Calculated properties

Task: estimate the PBEsol result for tetragonal MoPt4 (I4/m, no. 87) (+1% (001) biaxial strain).
Answer: density of electronic states g(E) within roughly 0.2 eV on either side of the Fermi level 0.909 states/eV per atom, strain energy per atom 3.593 meV/atom and avg. in-plane stress (+ = tension) 3.804 GPa